Task: estimate the RPBE result for H impurity at the hcp Ru (112̄3)[11̄00] symmetric tilt GB (1.21 solute atoms per nm²) (remark: the same calculation in r2SCAN missed its lab check).
Answer: segregation energy at the most stable site, relative to the most stable site in bulk Ru (negative = bound) -0.19 eV